1. CH3O(ads) → CH3(ads) + O(ads) on the Rh(111) surface: rev-vdW-DF2 C-O bond length in the transition state (breaking bond) 1.87 Å, ν‡ (magnitude of the imaginary frequency, fixed slab) 578 cm-1, Q_ads^TS (Bader, net) -0.49 e, ZPE correction to E_a,fwd -0.10 eV